{"compound": "TiNb2TaC4", "space_group": "P4/mmm", "system": "neutral carbon monovacancy (next to 2 Nb, 2 Ta and 2 Ti), 32 atoms per supercell", "method": "r2SCAN+SOC", "electronic DOS in a window of about ±0.4 eV centered on the Fermi energy [states/eV per atom]": 0.323}